Simulation summary

r²SCAN+rVV10//rev-vdW-DF2 run on C2H5 on CO/Ir(111) at a precoverage of 7.8 CO/nm², cell cross-section 1.03 nm^2 (remark: the same calculation in rev-vdW-DF2 missed its lab check on clean surfaces; the layer rearranges into a higher form than its reference, and a lower one may exist) finished: formation energy referenced to gas-phase CH4 and H2 = 1.24 eV, shift in adsorption energy vs. the clean surface (positive if weaker) = 0.47 eV
LAK on r²SCAN geometries run on a-In–Ga–Zn–O with cation ratio In:Ga:Zn = 3:2:1, In atom (bonded to 6 O; to 5 O without the defect; 2.60 Å from the defect) at interstitial H (charge +1; as a hydroxyl; nearest metals In at 2.6 Å, In at 2.7 Å, In at 2.7 Å, Ga at 2.8 Å and In at 3.0 Å) (remark: such values missed their lab check, which had only other elements; a learned potential made the glass) finished: ¹¹⁵In C_Q = -261 MHz
RPBE run on Au/Ru(0001) (single adatom, 1.5% biaxial tensile strain) (remark: not checked against measurements) finished: activation energy for adatom hopping along the easiest direction = 0.093 eV
B3LYP-D4/C-PCM with no outer waters run on aqueous [Hf(C2O4)2(OH)(H2O)2]⁻, pentagonal bipyramidal, singlet, ligand bound by 4 carboxyl O; ligand, in any protonation state: oxalate finished: maximum harmonic vibrational wavenumber = 3861 cm-1
r²SCAN ΔSCF on r²SCAN+rVV10 geometries run on clean Rh(111), Ru atom (in C5H5Ru; bonded to 5 C, and to 3 Rh of the surface) of reacted RuCp2 (split into C5H5Ru (on Rh) and C5H5 (on Rh)), adsorbed at a surface density of 1.01 × 10¹⁴ per cm² (remark: not checked against measurements; other products may be lower; less sure for a transition metal in a compound) finished: core-level Ru 3d5/2 binding-energy shift (relative to Ru bonded to 10 C in gaseous RuCp2, after adding the adsorbate-free surface's work function) = -0.94 eV, initial-state part of the Ru 3d5/2 shift (relative to Ru bonded to 10 C in gaseous RuCp2, after adding the adsorbate-free surface's work function) = 2.30 eV, final-state (screening) part of the Ru 3d5/2 shift (relative to Ru bonded to 10 C in gaseous RuCp2, after adding the adsorbate-free surface's work function) = -3.24 eV
r2SCAN meta-GGA run on Be-doped SiGe (F-43m, 6.25% of Ge sites substituted, 1.5×10²¹ cm⁻³), ordered alloy supercell, periodic charge-neutral doping, pristine r2SCAN lattice constants, SOC not included (remark: not checked against measurements) finished: Fermi level position below the VBM in a rigid-band model of the undoped host with the same number of holes = 0.673 eV, DOS(E_F) of the pristine host under equivalent rigid-band hole doping = 7.8e+21 per eV per cm³
HSE06 on r²SCAN geometries run on a-InZnO (In:Zn = 5:1), metal atom (of those within 4 Å) whose 1s level changes most at an O vacancy (charge +2) (remark: such values missed their lab check, which had only other elements; a learned potential made the glass; some sites aren't minima in HSE06; some sites include a lasting rearrangement of the glass) finished: mean absolute ¹¹⁵In NQCC (C_Q) for 28 sites occupied by In = 273 MHz, unsigned quadrupolar coupling C_Q of the ¹¹⁵In nucleus, lowest value among 28 sites where the species is In = 96 MHz, max abs(C_Q) for ¹¹⁵In over 28 sites where that atom is In = 528 MHz, SD (1σ) of abs(C_Q) for ¹¹⁵In over 28 In sites = 97 MHz, mean abs(C_Q) of ¹¹⁵In bonded to 4 O (6 sites) = 362 MHz, mean abs(C_Q) of ¹¹⁵In bonded to 5 O (18 sites) = 251 MHz
HSE06 hybrid DFT run on YAG (Y3Al5O12) (space group Ia-3d), Be on Y's site, with the pure elements as reservoirs (remark: a hybrid suits this metal reservoir poorly; not checked against measurements) finished: defect formation enthalpy with the Fermi energy at midgap = 5.80 eV, defect charge state q (E_F at midgap) = -1 e, E_f(q = 0, E_F = E_VBM) = 7.63 eV, E_f(q = -1, E_F = E_VBM) = 8.94 eV
rev-vdW-DF2 on r²SCAN+rVV10 geometries run on GeS2 (amorphous), one CO2 molecule, in the limiting constriction of one cell, whose centre lies 2.67 Å from the nearest atom of the undistorted network, shortest contact 2.88 Å for C···S (remark: not checked against measurements; a learned potential made the glass) finished: energy barrier for permeation from the gas phase to the highest saddle point on the most favourable path through the glass = 0.38 eV, E_a for diffusion (highest transition state on the easiest route through the glass vs. the most stable site) = 0.58 eV
r²SCAN+rVV10 run on otherwise H-covered Ge(001) with a (2×1) reconstruction, reaction SiH2Br2(g) → SiH2Br* + Br* (dissociative adsorption) at the two atoms of one dimer (bare Ge and bare Ge), periodic surface cell, 2.56 nm² (remark: not checked against measurements) finished: binding energy before reaction (negative if bound) = -0.47 eV, ΔE_rxn from the separated reactants to the product = -1.77 eV
optB88-vdW//rev-vdW-DF2 run on surface reaction RhCl3(ads) → RhCl2(ads) + Cl(ads) on Al/Rh-terminated RhAl(110) with 15.8 Rh adatoms per nm², cell cross-section 1.01 nm^2 (remark: the same calculation in rev-vdW-DF2 missed its lab check on clean surfaces' barriers; the surface itself rearranges; it may split as it lands) finished: forward barrier E_a,fwd, referenced to the adsorbed reactant = 0.19 eV
rev-vdW-DF2 with HSE06 band edges run on ordered GeSe0.25S0.75 (space group P-1, No. 2), F_{i}, ordered alloy, chemical potentials referenced to the elemental phases (remark: a lower state may be missing; not checked against measurements) finished: defect formation enthalpy with the Fermi energy at midgap = -2.23 eV, defect charge state q (E_F at midgap) = -1 e
r²SCAN+rVV10 run on Si(111)–OH at 100% coverage of the Si atop sites, band of the O-H stretch of OH bonded to Si (3 modes per cell) at the reacting site after the step O-H* + SiMe3(NMe2) → O-SiMe3* + HNMe2, supercell cross-section 1.2 nm² (remark: an idealized termination; the product may have lower forms) finished: intensity-weighted average harmonic wavenumber = 3756 cm-1, anharmonic frequency (Morse estimate) = 3565 cm-1, harmonic frequency of the deuterated isotopologue (D replacing H) = 2735 cm-1
HSE06-D3(BJ)//r²SCAN+rVV10 run on ZnF2 surface with (110) orientation, reaction Zn* + 2 F* + 2 Htfac(g) → Zn vacancy + Zn(tfac)2(g) + 2 HF(g) (tfac = trifluoroacetylacetonate) at a top Zn atom (originally bonded to 5 F), 1.65 nm^2 surface supercell (remark: r2SCAN+rVV10 missed its lab check on which materials etch) finished: overall reaction energy per atom removed = 2.42 eV
G0W0@ωB97X-D3(BJ)//ωB97X-D3(BJ) run on gaseous La(iPrCp)2, name: bis(isopropylcyclopentadienyl)lanthanum (remark: not checked against measurements) finished: E_B of occupied level 1 (numbered from the HOMO, degenerate levels grouped) = 4.4 eV, E_B of occupied level 2 (numbered from the HOMO, degenerate levels grouped) = 7.7 eV, E_B of occupied level 3 (numbered from the HOMO, degenerate levels grouped) = 8.0 eV, E_B of occupied level 4 (numbered from the HOMO, degenerate levels grouped) = 8.4 eV, E_B of occupied level 5 (numbered from the HOMO, degenerate levels grouped) = 11.5 eV, E_B of occupied level 6 (numbered from the HOMO, degenerate levels grouped) = 11.5 eV
LAK on r²SCAN geometries run on MgZnO2 (Pmc21) with Ge on 6.25% of the Zn sites (1.3×10²¹ cm⁻³), ordered alloy, periodic array of neutral dopants, at the undoped r2SCAN lattice, site symmetry m, no spin-orbit coupling (remark: not checked against measurements; another form is close in energy, and other methods may prefer it; one dopant per cell can't show mixed charge states) finished: number of free carriers per dopant atom in the host bands = 0.00